Relaxed structures from a DFT study of atomic I adsorbed on Ir(111) precovered with 11.6 F per nm²

They can include metastable forms and reference structures, such as a clean host or a free molecule. Learned potentials proposed many of the starting structures, and made any amorphous part.

A slab (F12IIr96), relaxed in rev-vdW-DF2 with the first 64 atoms held:
109
Lattice="10.9144 0 0 -5.4572 9.4522 0 0 0 27.5" pbc="T T F"
Ir 1.364 0.788 6
Ir 4.093 0.788 6
Ir 6.822 0.788 6
Ir 9.55 0.788 6
Ir 0 3.151 6
Ir 2.729 3.151 6
Ir 5.457 3.151 6
Ir 8.186 3.151 6
Ir -1.364 5.514 6
Ir 1.364 5.514 6
Ir 4.093 5.514 6
Ir 6.822 5.514 6
Ir -2.729 7.877 6
Ir 0 7.877 6
Ir 2.729 7.877 6
Ir 5.457 7.877 6
Ir 0 0 8.228
Ir 2.729 0 8.228
Ir 5.457 0 8.228
Ir 8.186 0 8.228
Ir -1.364 2.363 8.228
Ir 1.364 2.363 8.228
Ir 4.093 2.363 8.228
Ir 6.822 2.363 8.228
Ir -2.729 4.726 8.228
Ir 0 4.726 8.228
Ir 2.729 4.726 8.228
Ir 5.457 4.726 8.228
Ir -4.093 7.089 8.228
Ir -1.364 7.089 8.228
Ir 1.364 7.089 8.228
Ir 4.093 7.089 8.228
Ir 0 1.575 10.456
Ir 2.729 1.575 10.456
Ir 5.457 1.575 10.456
Ir 8.186 1.575 10.456
Ir -1.364 3.938 10.456
Ir 1.364 3.938 10.456
Ir 4.093 3.938 10.456
Ir 6.822 3.938 10.456
Ir -2.729 6.301 10.456
Ir 0 6.301 10.456
Ir 2.729 6.301 10.456
Ir 5.457 6.301 10.456
Ir -4.093 8.665 10.456
Ir -1.364 8.665 10.456
Ir 1.364 8.665 10.456
Ir 4.093 8.665 10.456
Ir 1.364 0.788 12.684
Ir 4.093 0.788 12.684
Ir 6.822 0.788 12.684
Ir 9.55 0.788 12.684
Ir 0 3.151 12.684
Ir 2.729 3.151 12.684
Ir 5.457 3.151 12.684
Ir 8.186 3.151 12.684
Ir -1.364 5.514 12.684
Ir 1.364 5.514 12.684
Ir 4.093 5.514 12.684
Ir 6.822 5.514 12.684
Ir -2.729 7.877 12.684
Ir 0 7.877 12.684
Ir 2.729 7.877 12.684
Ir 5.457 7.877 12.684
Ir 2.732 0.005 14.888
Ir 10.907 0.004 14.937
Ir 4.101 2.346 14.918
Ir 1.367 2.363 14.945
Ir -2.717 4.711 14.939
Ir 2.72 4.731 14.919
Ir 5.476 4.728 14.918
Ir -1.345 7.078 14.892
Ir 4.094 7.087 14.945
Ir 6.818 7.084 14.888
Ir 0.019 9.449 14.939
Ir -1.359 2.361 14.958
Ir 6.829 2.359 14.951
Ir 0.002 4.718 14.95
Ir 1.372 7.092 14.95
Ir 2.733 9.449 14.958
Ir 4.102 3.933 17.035
Ir -4.088 8.662 17.049
Ir 0.021 1.559 17.103
Ir 2.748 1.573 17.1
Ir 5.444 1.577 17.102
Ir 8.19 1.573 17.106
Ir -1.365 3.949 17.108
Ir 1.389 3.933 17.097
Ir 6.814 3.949 17.102
Ir -2.726 6.294 17.059
Ir -0.003 6.303 17.097
Ir 2.746 6.283 17.097
Ir 5.469 6.286 17.1
Ir -1.356 8.666 17.059
Ir 1.355 8.66 17.107
Ir 4.118 8.654 17.103
F 0.039 1.536 19.004
F 2.757 1.537 19.028
F 5.425 1.576 19.012
F 8.193 1.571 18.999
F 1.422 3.931 18.998
F -1.371 3.965 19.008
F 6.805 3.967 19.012
F -0.04 6.325 19.018
F 2.764 6.255 18.998
F 5.505 6.296 19.028
F 1.338 8.657 19.008
F 4.147 8.65 19.004
I -2.724 7.874 19.235

A slab (F12IIr96), relaxed in rev-vdW-DF2 with the first 64 atoms held:
109
Lattice="10.9144 0 0 -5.4572 9.4522 0 0 0 27.5" pbc="T T F"
Ir 1.364 0.788 6
Ir 4.093 0.788 6
Ir 6.822 0.788 6
Ir 9.55 0.788 6
Ir 0 3.151 6
Ir 2.729 3.151 6
Ir 5.457 3.151 6
Ir 8.186 3.151 6
Ir -1.364 5.514 6
Ir 1.364 5.514 6
Ir 4.093 5.514 6
Ir 6.822 5.514 6
Ir -2.729 7.877 6
Ir 0 7.877 6
Ir 2.729 7.877 6
Ir 5.457 7.877 6
Ir 0 0 8.228
Ir 2.729 0 8.228
Ir 5.457 0 8.228
Ir 8.186 0 8.228
Ir -1.364 2.363 8.228
Ir 1.364 2.363 8.228
Ir 4.093 2.363 8.228
Ir 6.822 2.363 8.228
Ir -2.729 4.726 8.228
Ir 0 4.726 8.228
Ir 2.729 4.726 8.228
Ir 5.457 4.726 8.228
Ir -4.093 7.089 8.228
Ir -1.364 7.089 8.228
Ir 1.364 7.089 8.228
Ir 4.093 7.089 8.228
Ir 0 1.575 10.456
Ir 2.729 1.575 10.456
Ir 5.457 1.575 10.456
Ir 8.186 1.575 10.456
Ir -1.364 3.938 10.456
Ir 1.364 3.938 10.456
Ir 4.093 3.938 10.456
Ir 6.822 3.938 10.456
Ir -2.729 6.301 10.456
Ir 0 6.301 10.456
Ir 2.729 6.301 10.456
Ir 5.457 6.301 10.456
Ir -4.093 8.665 10.456
Ir -1.364 8.665 10.456
Ir 1.364 8.665 10.456
Ir 4.093 8.665 10.456
Ir 1.364 0.788 12.684
Ir 4.093 0.788 12.684
Ir 6.822 0.788 12.684
Ir 9.55 0.788 12.684
Ir 0 3.151 12.684
Ir 2.729 3.151 12.684
Ir 5.457 3.151 12.684
Ir 8.186 3.151 12.684
Ir -1.364 5.514 12.684
Ir 1.364 5.514 12.684
Ir 4.093 5.514 12.684
Ir 6.822 5.514 12.684
Ir -2.729 7.877 12.684
Ir 0 7.877 12.684
Ir 2.729 7.877 12.684
Ir 5.457 7.877 12.684
Ir 2.736 0.01 14.886
Ir 5.475 0.004 14.94
Ir 1.382 2.377 14.915
Ir 9.54 2.367 14.921
Ir -2.724 4.716 14.938
Ir 0.009 4.721 14.945
Ir -1.346 7.078 14.89
Ir 4.091 7.082 14.949
Ir 6.816 7.073 14.888
Ir 5.454 9.437 14.903
Ir 4.105 2.363 14.952
Ir 6.823 2.359 14.956
Ir 2.739 4.727 14.954
Ir 5.462 4.718 14.954
Ir 1.375 7.087 14.951
Ir 2.734 9.448 14.952
Ir 0.022 1.555 17.035
Ir 2.715 1.558 17.099
Ir 5.456 1.558 17.108
Ir 8.22 1.569 17.105
Ir -1.35 3.927 17.101
Ir 1.36 3.917 17.1
Ir 4.103 3.93 17.103
Ir 6.843 3.945 17.106
Ir -2.722 6.295 17.055
Ir -0.006 6.302 17.095
Ir 2.737 6.305 17.101
Ir 5.48 6.307 17.101
Ir -4.099 8.684 17.055
Ir -1.357 8.666 17.053
Ir 1.361 8.662 17.106
Ir 4.132 8.676 17.106
F 2.666 1.497 19.032
F 5.441 1.533 19.009
F 8.245 1.57 19.005
F -1.348 3.93 19.01
F 1.35 3.889 19.001
F 4.102 3.929 18.996
F 6.859 3.965 19.008
F -0.048 6.323 19.016
F 2.742 6.303 18.994
F 5.525 6.331 19.022
F 1.349 8.659 19.008
F 4.211 8.72 19.018
I -2.716 7.871 19.228

A slab (F12IIr96), relaxed in rev-vdW-DF2 with the first 64 atoms held:
109
Lattice="10.9144 0 0 -5.4572 9.4522 0 0 0 27.5" pbc="T T F"
Ir 1.364 0.788 6
Ir 4.093 0.788 6
Ir 6.822 0.788 6
Ir 9.55 0.788 6
Ir 0 3.151 6
Ir 2.729 3.151 6
Ir 5.457 3.151 6
Ir 8.186 3.151 6
Ir -1.364 5.514 6
Ir 1.364 5.514 6
Ir 4.093 5.514 6
Ir 6.822 5.514 6
Ir -2.729 7.877 6
Ir 0 7.877 6
Ir 2.729 7.877 6
Ir 5.457 7.877 6
Ir 0 0 8.228
Ir 2.729 0 8.228
Ir 5.457 0 8.228
Ir 8.186 0 8.228
Ir -1.364 2.363 8.228
Ir 1.364 2.363 8.228
Ir 4.093 2.363 8.228
Ir 6.822 2.363 8.228
Ir -2.729 4.726 8.228
Ir 0 4.726 8.228
Ir 2.729 4.726 8.228
Ir 5.457 4.726 8.228
Ir -4.093 7.089 8.228
Ir -1.364 7.089 8.228
Ir 1.364 7.089 8.228
Ir 4.093 7.089 8.228
Ir 0 1.575 10.456
Ir 2.729 1.575 10.456
Ir 5.457 1.575 10.456
Ir 8.186 1.575 10.456
Ir -1.364 3.938 10.456
Ir 1.364 3.938 10.456
Ir 4.093 3.938 10.456
Ir 6.822 3.938 10.456
Ir -2.729 6.301 10.456
Ir 0 6.301 10.456
Ir 2.729 6.301 10.456
Ir 5.457 6.301 10.456
Ir -4.093 8.665 10.456
Ir -1.364 8.665 10.456
Ir 1.364 8.665 10.456
Ir 4.093 8.665 10.456
Ir 1.364 0.788 12.684
Ir 4.093 0.788 12.684
Ir 6.822 0.788 12.684
Ir 9.55 0.788 12.684
Ir 0 3.151 12.684
Ir 2.729 3.151 12.684
Ir 5.457 3.151 12.684
Ir 8.186 3.151 12.684
Ir -1.364 5.514 12.684
Ir 1.364 5.514 12.684
Ir 4.093 5.514 12.684
Ir 6.822 5.514 12.684
Ir -2.729 7.877 12.684
Ir 0 7.877 12.684
Ir 2.729 7.877 12.684
Ir 5.457 7.877 12.684
Ir 2.722 0.006 14.94
Ir 5.46 0.018 14.889
Ir 8.202 0.006 14.934
Ir 4.099 2.363 14.949
Ir 0.004 4.712 14.934
Ir 2.735 4.703 14.917
Ir 5.465 4.724 14.949
Ir -4.088 7.087 14.949
Ir -1.376 7.081 14.889
Ir 1.367 7.09 14.858
Ir 4.117 7.098 14.918
Ir 0.007 0.003 14.957
Ir -1.357 2.361 14.957
Ir 1.367 2.358 14.957
Ir 6.829 2.366 14.951
Ir -2.725 4.721 14.951
Ir 2.718 6.311 17.026
Ir -1.353 8.662 17.048
Ir 0.01 1.574 17.11
Ir 2.749 1.563 17.107
Ir 5.467 1.558 17.098
Ir 8.187 1.557 17.105
Ir 6.828 3.939 17.096
Ir -1.344 3.953 17.105
Ir 1.376 3.967 17.107
Ir 4.084 3.954 17.096
Ir -2.705 6.309 17.098
Ir 0.034 6.295 17.061
Ir 5.443 6.308 17.096
Ir 1.39 8.644 17.062
Ir 4.077 8.647 17.107
Ir -4.068 8.659 17.107
F 2.767 1.547 19.009
F 5.472 1.507 19.018
F 8.178 1.534 19.006
F 0.016 1.573 19.003
F 6.83 3.94 18.989
F -1.327 3.975 19.007
F 4.08 3.977 18.996
F 1.392 4.061 19.02
F -2.661 6.329 19.019
F 5.424 6.303 18.996
F 4.009 8.591 19.02
F -4.041 8.655 19.009
I 0.013 7.874 19.248
